Within rev-vdW-DF2, a neutral Ta vacancy (site 4 of 4) in Ta4WTe10 (Cm) (45-atom cell) is found to have a density of states within about 0.4 eV of the Fermi level of 0.620 states/eV per atom.

P substituting for C (site 4 of 6) in Sn3Si5C6Ge2 (P1) (1 in 12) was studied in MS-B86bl (remark: doubtful: the cells may differ in a second way, such as a distortion that only some of them made, so their differences needn't come from the stated change), where its density of states within about 0.4 eV of the Fermi level equals 0.176 states/eV per atom.

Chlorine incorporated on the nitrogen sublattice (next to 6 Mo) in TiMoAlN (P-3m1, #164) (on 1 of 8 sublattice sites) was studied in r²SCAN+SOC, where its density of states within about 0.4 eV of the Fermi level equals 0.495 states/eV per atom.

Within DFT-r2SCAN, Ta4CrW3N4 (I4mm, #107) is found to have a density of states within about 0.4 eV of the Fermi level of 0.285 states/eV per atom, a shear modulus (Hill average) of 191.3 GPa, a Young's modulus (Hill average) of 481.7 GPa, an energy of mixing from TaCrN and TaWN in the P4/nmm structure of 9.104 meV/atom, a Poisson's ratio (Hill average) of 0.259 and a longitudinal speed of sound in a polycrystal of 6.093 km/s.

Within HISS, a neutral vacant platinum site (site 2 of 7) in Pt7PdGe2Si6 (Pm, #6) (simulation box of 32 atoms) is found to have a density of states within about 0.4 eV of the Fermi level of 0.189 states/eV per atom.

Within vdW-DF, a neutral lanthanum antisite on the strontium site in SrLaTi2O6 (Pmn2_1, #31) (simulation box of 40 atoms) is found to have a density of states within about 0.4 eV of the Fermi level of 0.346 states/eV per atom.

Gold incorporated on the tin sublattice in A15 Nb3Sn (Pm-3n, #223) (on 1 of 8 sublattice sites) was studied in SCAN+rVV10, where its density of states within about 0.4 eV of the Fermi level equals 1.063 states/eV per atom.

A neutral vacant magnesium site (next to 4 Ca and 8 Mg) in CaMg5La2 (C2/m, #12) (simulation box of 32 atoms) was studied in r²SCAN+rVV10, where its density of states within about 0.4 eV of the Fermi level equals 0.816 states/eV per atom.